Task: estimate the scalar-relativistic MP2 result for an isolated pair of neutral Tc and In atoms (lowest electronic state found, classical scattering by the repulsive part of the potential, by centre-of-mass energy) (remark: not checked against measurements).
Answer: momentum-transfer cross section (at 100 eV) 5.17 Å², momentum-transfer cross section (at 300 eV) 3.28 Å², momentum-transfer cross section (at 1000 eV) 1.86 Å² and momentum-transfer cross section (at 3000 eV) 1.02 Å²

Task: estimate the HSE06 + one-dimensional multiphonon theory result for Va(Hf) in hafnon (hafnium silicate) (net spin 2 μB at charge +2 and 1 μB at charge +1, in a metastable form at charge +1) (remark: from an extrapolated curve; such values missed their lab check badly, and real capture can be far faster).
Answer: direct multiphonon capture cross-section at 300 K (hole capture at charge +1) 1.8e-19 cm², direct multiphonon capture cross-section at 150 K (hole capture at charge +1) 8.7e-21 cm², direct multiphonon capture cross-section at 450 K (hole capture at charge +1) 8.2e-19 cm², direct multiphonon capture coefficient at 300 K (hole capture at charge +1) 1.1e-12 cm³/s and activation energy of the capture cross-section near 300 K (hole capture at charge +1) 0.10 eV

Task: estimate the r²SCAN result for monoclinic (P21/c) Hf0.5Zr0.5O2 with Y on 6.25% of the cation sites and compensating vacancies on 1.56% of the O sites (clamped to the polar phase's (111) plane at +1% biaxial strain, in its own lowest orientation, one quasi-random Hf15Zr15Y2O63 cell) (remark: not checked against measurements; the monoclinic phase is strongly distorted).
Answer: mean static permittivity (at fixed strain) 30.5, static permittivity normal to the film (at fixed strain, with its long axis at about 55° to the film's normal, its twofold axis at about 55° to the film's normal and the normal within its acute angle) 26.4, mean optical permittivity 4.61, lowest principal static permittivity (at fixed strain) 19.0, middle principal static permittivity (at fixed strain) 26.0 and highest principal static permittivity (at fixed strain) 46.4

Q: What does ωB97M-V//ωB97X-D3(BJ) give for the gas-phase ion-pair formation e⁻ + SiH2F2 → SiHF2⁺ + H⁻ + e⁻ (remark: not checked against measurements)?
A: The thermochemical threshold energy at 0 K is 11.60 eV.

Task: estimate the r2SCAN+rVV10 result for CF2 adsorbed at aminated monoclinic HfO2(001) (bridging NH2: 3.8 nm⁻², bridging OH: 3.8 nm⁻²) (coverage 0.95 per nm², intact) (remark: not checked against measurements; the surface is metastable, as it has a lower form; at best metastable, as a reacted form is lower in r2SCAN+rVV10; a bond of the surface opens).
Answer: adsorption energy (negative if bound) -1.50 eV

Task: estimate the scalar-relativistic r2SCAN result for an isolated system of one neutral chlorine atom and one neutral lead atom (lowest electronic state found, positive if the Pb end is positive).
Answer: dipole moment (1.3 Å apart) -2.03 D, dipole moment (1.4 Å apart) -2.20 D, dipole moment (1.5 Å apart) -2.12 D, dipole moment (1.6 Å apart) -1.85 D, dipole moment (1.8 Å apart) -0.89 D and dipole moment (2 Å apart) 0.36 D

Task: estimate the r2SCAN+rVV10//rev-vdW-DF2 result for the reaction Ti(N(CH3)2)* → Ti(CH3NCH2)* + H* on Si/Ti-terminated C54-TiSi2(131) (axes a < b < c) (remark: this method puts whole depositions too far uphill).
Answer: reaction energy (each species adsorbed separately) 0.29 eV

Q: What does HSE06 give for Cs (cesium) in Im-3m (r2SCAN structure)?
A: The product ρλ of resistivity and mean free path (constant mean free path) is 31.4 ×10⁻¹⁶ Ω m².

Q: What does RPBE give for Mg(Al) in fcc aluminum (remark: the same calculation in PBEsol missed its lab check)?
A: The relaxation volume is 5.4 Å³, the slope of the formation energy with tensile biaxial strain in the (111) plane is -28 meV/% and the slope of the formation energy with tensile strain under uniaxial stress along [100] is -8 meV/%.

Q: What does optB88-vdW//rev-vdW-DF2 give for the reaction NbCl5* → NbCl4* + Cl* on Si-terminated NbSi2(10-12) (remark: this method puts whole depositions too far uphill)?
A: The reaction energy (each species adsorbed separately) is -0.60 eV.

Q: What does LAK on r2SCAN geometries give for an In atom (neighbours O at 2.12, 2.14, 2.15 and 2.23 Å; nearest metal Zn at 3.12 Å; 2.04 Å from the defect) with the most spin in its sphere at an O vacancy (charge +1; the missing O was bonded to 2 In and 1 Zn; nearest metals Zn at 2.0 Å, In at 2.0 Å, In at 2.0 Å, In at 3.6 Å and Zn at 3.6 Å) in amorphous In-Zn mixed oxide with a molar In-to-Zn ratio of 2:1 (remark: a learned potential made the glass; the structure isn't a minimum in HSE06; it may ionize in a larger cell; this form is never the stable one in HSE06)?
A: The net s spin on the atom (in its PAW sphere) is 0.143 electrons, the net p spin on the atom (in its PAW sphere) is 0.097 electrons and the net d spin on the atom (in its PAW sphere) is -0.003 electrons.

Task: estimate the RPBE//r2SCAN+rVV10 result for the reaction Ga(CH3)3(g) → Ga(CH3)2* + CH3* (dissociative adsorption; Ga(CH3)2 goes to the P atom and CH3 to the Ga atom) at two bonded surface atoms (bare Ga and bare P) on clean GaP(110) (1.25 nm² cell) (remark: not checked against measurements).
Answer: adsorption energy before reaction (negative if bound) 0.15 eV and reaction energy (from the separated reactants to the product) -0.38 eV

Task: estimate the DD-PBE0 on HSE06 geometries result for B(Ge) in α-quartz germanium dioxide (charge +1, spin 1, about C1 symmetry, nucleus: O with 1 B at 1.56 Å and 1 Ge at 1.90 Å, with the most spin) (remark: a lower, rearranged state exists; the sign means little, as η is near 1).
Answer: quadrupole coupling eQVzz/h of ¹⁷O -13.2 MHz

Task: estimate the r2SCAN-D4//ωB97X-D3(BJ) result for gaseous SiF(OMe) (name: fluoro(methoxo)silicon) (remark: not checked against measurements).
Answer: vertical ionization energy 9.85 eV and adiabatic ionization energy 9.22 eV

Task: estimate the ωB97M-V//ωB97X-D3(BJ) result for the gas-phase ion-pair formation e⁻ + SiEtF2 → SiEtF⁺ + F⁻ + e⁻ (remark: not checked against measurements).
Answer: thermochemical threshold energy at 0 K 10.23 eV

Task: estimate the HISS result for H_i in low-density a-InGaZnO4 (ρ = 5.53 g/cm³) (mean over sites) (remark: a learned potential made the glass; not checked against measurements; in r2SCAN it would probably ionise first at some sites).
Answer: lowest single-hop barrier (charge -1, H moves among the metals) 1.01 eV

Task: estimate the rev-vdW-DF2 result for EtCOOH adsorbed on bare cubic TaN(100), distorted (coverage 0.65 per nm², intact) (remark: the same calculation in r2SCAN+rVV10 missed its lab check; the thin slab distorts; the surface is metastable, as it has a lower form; at best metastable, as a reacted form is lower in r2SCAN+rVV10).
Answer: adsorption energy (negative if bound) -1.78 eV

Task: estimate the LAK on r2SCAN geometries result for a Ga atom (bonded to 4 O at 1.83 to 1.88 Å) (the higher in coupling of 2 such) in amorphous In-Ga mixed oxide with a molar In-to-Ga ratio of 1:1 (defect-free, quenched sample 4) (remark: such values missed their lab check; a learned potential made the glass).
Answer: quadrupole coupling C_Q of ⁷¹Ga 17.8 MHz

Q: What does PBEsol + SOC + Landauer transport give for the fcc Ir(111) / 4 atomic planes of fcc Al(111) / fcc Ir(111) junction (listed from the bottom up, strained by up to 2.5%, close-packed rows parallel, the two leads twinned) (remark: the same calculation in r2SCAN missed its lab check on sharp joins of pure metals; an idealized interface; a layer is distorted or partly rebuilt)?
A: The specific resistance is 1.72 fΩ m², the mean electron reflection probability is 75.3 % and the Landauer conductance per area is 0.4392 ×10¹⁵ S/m².

Task: estimate the scalar-relativistic LDA result for an isolated pair of neutral Se and Pb atoms (lowest electronic state found, classical scattering by the repulsive part of the potential, by centre-of-mass energy) (remark: not checked against measurements).
Answer: momentum-transfer cross section (at 100 eV) 5.08 Å², momentum-transfer cross section (at 300 eV) 3.32 Å², momentum-transfer cross section (at 1000 eV) 1.91 Å² and momentum-transfer cross section (at 3000 eV) 1.04 Å²

Task: estimate the transition-state theory with Eckart tunneling on PBE0-D3(BJ)//ωB97X-D3(BJ) result for the gas-phase conversion of HfI4 to Hf(SiH3)I3 via silylation by SiH4 with release of HI (remark: not checked against measurements).
Answer: log10 of the rate constant in cm³ molecule⁻¹ s⁻¹ (100 °C, high-pressure limit) -37.3, log10 of the rate constant in cm³ molecule⁻¹ s⁻¹ (200 °C, high-pressure limit) -31.9, log10 of the rate constant in cm³ molecule⁻¹ s⁻¹ (300 °C, high-pressure limit) -28.3 and log10 of the rate constant in cm³ molecule⁻¹ s⁻¹ (400 °C, high-pressure limit) -25.8

Q: What does r2SCAN on r2SCAN+rVV10 geometries give for a Mo atom (in Cl3HMoO; bonded to O and 3 Cl, and to O of the surface) of the adsorbed product of the step O-MoCl4* + H2O → O-MoCl3(OH)* + HCl (earlier: MoCl5 binds at O-H and loses Cl as HCl) on α-cristobalite SiO2(101) with 4.9 Q³ silanols/nm² (coverage 0.61 per nm²) (remark: the product may have lower forms)?
A: The Bader charge of Mo (ground state) is 2.30 e, the Bader charge of Mo (with the core hole, counting its charge) is 2.02 e, the local spin moment of Mo (ground state) is 0.83 μB, the local spin moment of Mo (with the core hole) is 0.74 μB and the adsorbate's gain of Bader electrons with the core hole (which overstates the charge transfer) is 0.40.

Q: What does r2SCAN+rVV10 give for the reaction C-H* + MoO2Cl2 → C-MoO2Cl* + HCl (ligand exchange on a hydrogen-ended surface) on diamond(111), with one H on each top C atom (0.88 nm² cell)?
A: The zero-point correction to the activation barrier (from the adsorbed state) is -0.19 eV, the zero-point correction to the transition-state energy (relative to the separated reactants) is -0.18 eV, the zero-point correction to the adsorption energy before reaction is 0.00 eV and the zero-point correction to the reaction energy (from the separated reactants to the separated products) is -0.18 eV.

Task: estimate the r²SCAN result for zinc blende AlN with Hf on 4.17% of the cation sites and C on 4.17% of the anion sites (stress-free, one quasi-random Al46Hf2C2N46 cell) (remark: not checked against measurements).
Answer: lattice constant a 4.403 Å

Q: What does ωB97X-D3(BJ) give for the transition structure for gas-phase silyl-group transfer between Al(CH3)3 and SiH2Cl2 to form Al(SiHCl2)(CH3)2 and CH4 (singlet path)?
A: The Al-C distance (breaking bond) is 2.10 Å, the Al-C Mayer bond order (breaking bond) is 0.68, the H-Si distance (breaking bond) is 1.83 Å, the H-Si Mayer bond order (breaking bond) is 0.41, the Al-Si distance (forming bond) is 2.64 Å and the Al-Si Mayer bond order (forming bond) is 0.36.

Q: What does ωB97M-V//ωB97X-D3(BJ) give for the gas-phase dissociation ZrCpF⁻ → ZrF + Cp⁻ (remark: not checked against measurements; a ground state's spin is unsure)?
A: The dissociation energy at 0 K is 3.25 eV.

Q: What does r2SCAN+rVV10 give for tricarbonyl(2,3-dimethylbutadiene)ruthenium adsorbed on a full inhibitor layer of butanethiol (bound by BuSH → C4H9S* + ½ H2; 5.6 per nm²), less one molecule per cell, on clean (100) surface of TiN (1.78 nm² cell) (remark: not checked against measurements; its electronic state is in doubt; the reference layer relaxed to a lower form)?
A: The molecular adsorption energy (negative if bound) is -0.49 eV.

Q: What does r²SCAN give for an O atom (neighbours Ga at 1.91 Å (which has 4 O), Ga at 1.95 Å (6 O), In at 2.15 Å (4 O); 2.25 Å from the defect) at an O vacancy holding one H (charge +1; as H on metal; the missing O was bonded to 2 In and 1 Ga; nearest metals Ga at 1.9 Å, In at 2.0 Å, In at 2.1 Å, Ga at 3.4 Å and In at 3.6 Å) in amorphous In-Ga oxide (In:Ga = 2:1) (remark: such values missed their lab check; a learned potential made the glass)?
A: The quadrupole coupling C_Q of ¹⁷O is 4.59 MHz and the field-gradient asymmetry η is 0.27.

Task: estimate the LAK on r2SCAN geometries result for an O vacancy holding one H (charge 0; as H on metal; the missing O was bonded to 5 Zn; nearest metals Zn at 2.0 Å, Zn at 2.2 Å, Zn at 2.2 Å, Zn at 2.4 Å and Zn at 2.4 Å) in amorphous Ga-Zn oxide (Ga:Zn = 1:5) (remark: not checked against measurements; a learned potential made the glass; it may ionize in a larger cell; this form is never the stable one in HSE06).
Answer: standard deviation of the whole ESR pattern from In, Ga and H hyperfine splittings 6.1 mT, standard deviation of the whole ESR pattern from In, Ga and H hyperfine splittings (without the nucleus that adds most) 1.7 mT and participation ratio of the spin (as a share of a cell of about 150 atoms) 0.060

Q: What does RPBE//rev-vdW-DF2 give for cyclo[C(CC)CHCH(O)CHCHCH](ads) + O(ads) → cyclo[C(CC)CCH(O)CHCHCH](ads) + OH(ads) on Mo(111) (remark: not checked against measurements)?
A: The reaction energy (each species adsorbed separately) is 0.03 eV.

Task: estimate the PBE0-D3(BJ) on r2SCAN+rVV10 geometries result for the reaction Si-C + NH3 → Si-NH2 + H-C of one molecule with one Si-C bond in hydrogenated amorphous silicon carbonitride (SiCN:H) with 39% H (modelled as Si36N22C28H54) (mean over 3 typical bonds) (remark: the same calculation in r2SCAN+rVV10 missed its lab check on reaction energies; the glass is a bond-switching model).
Answer: reaction energy (from the free gas and the empty glass, negative if favourable) 1.46 eV

Q: What does HSE06 (partly with r2SCAN force constants) + T-matrix and Boltzmann transport give for Co on Al's site in wurtzite AlN in P63mc (neutral, 4 unpaired electrons, 1e20 defects/cm³) (remark: the same calculation in r2SCAN missed its lab check; leaves out scattering by the defect's spin or reorientation)?
A: The mean phonon-defect scattering rate from the force-constant change alone (2 THz) is 0.14 ns⁻¹, the mean phonon-defect scattering rate from the force-constant change alone (3 THz) is 0.69 ns⁻¹, the mean phonon-defect scattering rate from the force-constant change alone (4 THz) is 2.2 ns⁻¹, the mean phonon-defect scattering rate from the force-constant change alone (6 THz) is 33 ns⁻¹, the mean phonon-defect scattering rate from the force-constant change alone (8 THz) is 53 ns⁻¹ and the mean phonon-defect scattering rate from the force-constant change alone (12 THz) is 34 ns⁻¹.